Computed values

Q: What does DFT-r2SCAN give for the (110) surface of GaAlSb2 (Pca21) (10.6 Å film)?
A: The surface energy is 0.78 J/m².

Task: estimate the rMS-RPBEl result for the (100) surface of Ca2MgS3 (Immm) (11.6 Å film) (remark: doubtful: it includes the strain energy of another functional's geometry).
Answer: surface energy 0.84 J/m²